{"formula": "Al2BaGe2", "sg": "P-3m1, #164", "xc": "DFT (r2SCAN)", "shear modulus G [GPa]": 40, "Young's modulus [GPa]": 97}
{"formula": "Mg13Sb13Sr6", "sg": "P-3, #147", "xc": "DFT (r2SCAN)", "shear modulus G [GPa]": 24, "Young's modulus [GPa]": 59}
{"formula": "OZr3", "sg": "R-3, #148", "xc": "DFT (r2SCAN)", "shear modulus G [GPa]": 64, "Young's modulus [GPa]": 168}
{"formula": "Al12CaO27Si4", "sg": "P-3, #147", "xc": "r²SCAN+rVV10", "shear modulus G [GPa]": 143, "Young's modulus [GPa]": 356}
{"formula": "Mg3O4Zn", "sg": "I-43m, #217", "xc": "DFT (r2SCAN)", "shear modulus G [GPa]": 115, "Young's modulus [GPa]": 282}
{"formula": "ILa2O3TeY", "sg": "P4/nmm, #129", "xc": "DFT (r2SCAN)", "shear modulus G [GPa]": 24, "Young's modulus [GPa]": 60}
{"formula": "Pt3Tc", "sg": "R-3m, #166", "xc": "DFT (r2SCAN)", "shear modulus G [GPa]": 86, "Young's modulus [GPa]": 234}
{"formula": "C2Tc3", "sg": "P6_3/mmc, #194", "xc": "DFT (r2SCAN)", "shear modulus G [GPa]": 233, "Young's modulus [GPa]": 579}
{"formula": "GeNiO4Zn", "sg": "P4_122, #91", "xc": "r²SCAN+U", "shear modulus G [GPa]": 83, "Young's modulus [GPa]": 218}
{"formula": "AlNiPt2", "sg": "P4/mmm, #123", "xc": "DFT (r2SCAN)", "shear modulus G [GPa]": 108, "Young's modulus [GPa]": 279}
{"formula": "Ba5O15W4", "sg": "P-3m1, #164", "xc": "DFT (r2SCAN)", "shear modulus G [GPa]": 73, "Young's modulus [GPa]": 186}
{"formula": "B6SiTi4", "sg": "Cmmm, #65", "xc": "DFT (r2SCAN)", "shear modulus G [GPa]": 184, "Young's modulus [GPa]": 436}